Calculated properties

Compound & Symmetry & System & Functional & Remark & Result \\
\hline
CoAl(110) slab with one C atom substituted at the Co site 4.1 Å below its Al/Co-terminated surface & - & C moves off-site on relaxation & RPBE on rescaled rev-vdW-DF2 geometries & the same calculation in rev-vdW-DF2 missed its lab check on pure metals & substitution energy E$_{sub}$ with μ_C = E(CH$_{4}$) − 2 E(H$_{2}$) in the gas phase and μ_Co from FM bulk Co 5.54 eV \\
amorphous In-Ga-Zn oxide (In:Ga:Zn = 1:1:2) & - & Zn atom (bonded to 4 O; to 3 O without the defect; 3.60 Å from the defect) at interstitial H (charge -1; as H on metal; nearest metals Ga at 1.6 Å, Zn at 2.1 Å, Zn at 3.0 Å, In at 3.2 Å and Zn at 3.3 Å) & LAK on r2SCAN geometries & such values missed their lab check; a learned potential made the glass; usually not the lowest form at this charge; includes a lasting rearrangement of the glass; the sign means little, as η is near 1 & ⁶⁷Zn quadrupole coupling C_Q (eQV_zz/h) 23.0 MHz \\
monoclinic gallium(III) oxide & - & vacancy-hydrogen pair (Vac$_\text{O}$–H$_\text{i}$), defect charge +1, O site with CN = 3, host d(O–Ga) = 1.84–1.94 Å & DFT-r2SCAN & the H fills the vacancy & Bader effective charge of an individual Ga atom at a distance of 1.7 Å from the defect center 1.74 e; mean Bader charge per atom for 2 Ga atoms lying 2.2 Å from the defect center 1.94 e; Bader effective charge of an individual O atom at a distance of 2.6 Å from the defect center -1.30 e; mean Bader charge per atom for 3 O atoms lying 2.8 Å from the defect center -1.30 e; mean Bader charge per atom for 3 O atoms lying 2.9 Å from the defect center -1.29 e; mean Bader charge per atom for 4 O atoms lying 3.0 Å from the defect center -1.29 e \\
bilayer of α-In2Se3-type Ga2Se3 (fourfold side up) on α-In2Se3-type Ga2Se3 (fourfold side down) midway between AbBcA BcAaB and AbBcA CaBbC stacking & - & bottom-up stacking notation, uppercase anions & DFT (LDA) & not checked against measurements & energy relative to AbBcA BcAaB stacking 27.50 meV per unit cell; vertical distance between the nearest atomic planes of adjacent layers 3.124 Å \\
atomic Cl adsorbed on α-cristobalite SiO2(101) with 4.9 Si-H per nm² & - & coverage 0.61 per nm², reacted: on 1 Si, H came loose from the slab, and in the surface 1 Si-H bond opened & HSE06-D3//r2SCAN+rVV10 & not checked against measurements; other products may be lower & adsorption energy of the reacted state relative to the gas-phase molecule (negative if exothermic) -0.98 eV \\
amorphous Al2O3 with 7.2 OH per nm² & - & surface Al atom (bonded to 5 O, and to O of the adsorbate; 2.1 Å below the adsorbate-free surface's top heavy atom) beside intact adsorbed CoCp(CO)2, coverage 0.90 per nm² & r2SCAN on r2SCAN+rVV10 geometries & one small patch, and a learned potential made the glass; the surface is metastable, as it has a lower form & ground-state Bader charge of Al 2.52 e; Bader charge of Al with the core hole (hole charge included) 2.96 e \\
aluminium phosphide & F$\bar{4}$3m & Na in an interstitial site at the intrinsic (111) stacking fault, charge q = +1, vs. its ground-state bulk site on the polar fault's lower-energy side & r2SCAN (VASP) & not checked against measurements; uncertain by about 0.005 eV from the potential step across the fault & relative energy of the site coordinated by 3 P and 3 Al atoms, 1.5 Å from the fault centre towards the cation-terminated face -0.610 eV; site energy at 1.6 Å from the fault center toward the anion face, next to 3 P and 3 Al -0.578 eV; relative energy of the site coordinated by 4 Al and 6 P atoms, 4.3 Å from the fault centre towards the cation-terminated face -0.007 eV; relative energy of the site coordinated by 4 P, 4.4 Å from the fault centre towards the anion-terminated face 0.117 eV; site energy at 5.1 Å from the fault center toward the anion face, next to 4 Al and 6 P 0.059 eV; relative energy of the site coordinated by 4 P, 10.7 Å from the fault centre towards the anion-terminated face 0.130 eV \\
gaseous Ta(SH)5 & - & name: pentakis(sulfanyl)tantalum & ωB97M-V//ωB97X-D3(BJ) & not checked against measurements & vertical ionization energy 9.44 eV; IP_ad 8.45 eV; vertical electron affinity (VEA) 2.28 eV; adiabatic EA 2.70 eV; negative-ion vertical detachment energy 3.00 eV \\
silicon & - & vanadium interstitial, net spin moment: 4 μB for charge +1, 5 μB for charge 0 & DFT-r2SCAN & the spin is unsure; this level is far from its measurements; such values missed their lab check & Franck–Condon energy E$_{FC}$ in final charge state +1, from the ground-state geometry of initial charge state 0 0.02 eV; electron–phonon coupling strength (Huang–Rhys factor) in charge state +1, from the geometry of charge state 0 0.72; effective harmonic phonon energy of the q = +1 potential energy curve in the +1/0 configuration coordinate diagram 31 meV; Franck–Condon energy E$_{FC}$ in final charge state 0, from the ground-state geometry of initial charge state +1 0.02 eV; electron–phonon coupling strength (Huang–Rhys factor) in charge state 0, from the geometry of charge state +1 0.70; effective harmonic phonon energy of the q = 0 potential energy curve in the +1/0 configuration coordinate diagram 30 meV \\
initially bare monoclinic HfO2(-111), after adsorbing 10.7 HCl per nm² & - & 1.31 nm² cell & r2SCAN+rVV10 & a rebuilt layer, which a real surface needn't reach; from a provisional projection & ⟨ICOHP⟩ of intact O–Hf back bonds, before modification, surface O sites taking up 1 added H -4.78 eV; bond-averaged ICOHP for intact back bonds from surface O with 1 added H to neighboring Hf, after modification -4.17 eV \\
Pt_ad on free-standing ML InSe & - & - & dielectric-dependent range-separated hybrid r2SCAN & such values missed their lab check & (+/0) CTL above the VBM 0.57 eV; (+/0) CTL below the CBM 2.61 eV; position of the +1/0 defect transition level relative to E$_{vac}$ -6.38 eV; (0/-) CTL above the VBM 2.82 eV; (0/-) CTL below the CBM 0.35 eV; position of the 0/-1 defect transition level relative to E$_{vac}$ -4.12 eV \\
amorphous SiBCN containing 8 atomic percent hydrogen (modeled as Si$_{28}$B$_{24}$N$_{54}$C$_{8}$H$_{10}$) & - & one CH4 molecule, site of lowest insertion energy in one supercell, nearest atom of the unperturbed glass 3.06 Å from its center, tightest contact H–B 2.61 Å, thermal motion neglected & r2SCAN+rVV10 & the glass is a bond-switching model; bonds of the glass change; for the intact gas, which may also react with the glass; counted from a lower form of the glass & net Bader charge on the molecule -0.01 e; bond length (maximum over the molecule's bonds) 1.093 Å; maximum atomic displacement of the glass 0.76 Å; deformation energy of the glass 0.01 eV \\